Crystal & Space group & Case & Method & Result \\
\hline
tetragonal MgNiAu$_{6}$ & P4/mmm & - & GAM & electronic DOS in a window of about ±0.4 eV centered on the Fermi energy 0.453 states/eV per atom \\
trigonal ZrNbCAs & P$\bar{3}$m1 & neutral As antisite on the C site (next to 6 Nb), 32-site supercell & r²SCAN+D3(BJ)-ATM & electronic DOS in a window of about ±0.4 eV centered on the Fermi energy 0.253 states/eV per atom \\
orthorhombic CaIrInGa$_{2}$Al & Pmma & Sr atom occupying a Ca lattice site, 1 out of 4 & DFT (r2SCAN) & electronic DOS in a window of about ±0.4 eV centered on the Fermi energy 0.252 states/eV per atom \\
trigonal PtAs & P$\bar{3}$m1 & - & DFT (PBEsol) & electronic DOS in a window of about ±0.4 eV centered on the Fermi energy 0.399 states/eV per atom \\
orthorhombic Ta$_{3}$Pt$_{5}$ & Cmmm & - & hybrid DFT (HSE06) & electronic DOS in a window of about ±0.4 eV centered on the Fermi energy 0.481 states/eV per atom \\
tetragonal Ba$_{2}$CuAuO$_{4}$ & P4/mmm & neutral Cu vacancy, 32-site supercell & DFT (PBEsol) & electronic DOS in a window of about ±0.4 eV centered on the Fermi energy 0.720 states/eV per atom; spin polarization near the Fermi level -27.89 %; maximum atom-resolved spin moment 0.236 μ_B \\
rhombohedral Al$_{2}$B$_{5}$N$_{5}$As$_{2}$ & R3m & P atom occupying a N lattice site (site 4 of 5), 20% P doping & r²SCAN+rVV10 & electronic DOS in a window of about ±0.4 eV centered on the Fermi energy 0.087 states/eV per atom \\
cubic RuCoGaGe & F$\bar{4}$3m & Sn atom occupying a Ga lattice site, 1 out of 8 & DFT (r2SCAN) & electronic DOS in a window of about ±0.4 eV centered on the Fermi energy 0.530 states/eV per atom \\
Ca2Rh4InSb3 & C222 & - & vdW-DF-cx & electronic DOS in a window of about ±0.4 eV centered on the Fermi energy 0.594 states/eV per atom \\
rhombohedral Mg$_{2}$Hf$_{2}$Pt$_{3}$ & R3m & - & DFT (r2SCAN) & electronic DOS in a window of about ±0.4 eV centered on the Fermi energy 0.303 states/eV per atom \\
tetragonal PdCu$_{8}$ & I4/mmm & - & DFT (r2SCAN) & electronic DOS in a window of about ±0.4 eV centered on the Fermi energy 0.281 states/eV per atom \\
orthorhombic RuRhAl$_{12}$ & Amm2 & neutral Al vacancy (next to 9 Al, 1 Rh and 1 Ru), 28-site supercell & vdW-DF-C09 & electronic DOS in a window of about ±0.4 eV centered on the Fermi energy 0.297 states/eV per atom \\
monoclinic Sr$_{2}$In$_{2}$Bi$_{2}$As & C2/m & neutral As vacancy, 28-site supercell & DFT (PBEsol) & electronic DOS in a window of about ±0.4 eV centered on the Fermi energy 0.407 states/eV per atom \\
tetragonal SrPd$_{4}$Si$_{2}$ & P4$_{2}$/mnm & - & DFT (LDA) & electronic DOS in a window of about ±0.4 eV centered on the Fermi energy 0.462 states/eV per atom \\
trigonal Si$_{5}$C$_{3}$ & P3m1 & neutral C vacancy (site 2 of 3), 32-site supercell & hybrid DFT (HSE06) & electronic DOS in a window of about ±0.4 eV centered on the Fermi energy 0.083 states/eV per atom \\
IrIn2O6 & Pnnm & - & DFT (PBEsol) & electronic DOS in a window of about ±0.4 eV centered on the Fermi energy 0.558 states/eV per atom; Hill-averaged shear modulus G$_{H}$ 40.08 GPa; aggregate Young's modulus Y (VRH) 106.5 GPa; Hill-averaged Poisson ratio 0.328; longitudinal wave speed c$_{L}$ in a polycrystal 4.651 km s⁻¹; aggregate shear-wave velocity V$_{S}$ 2.353 km s⁻¹ \\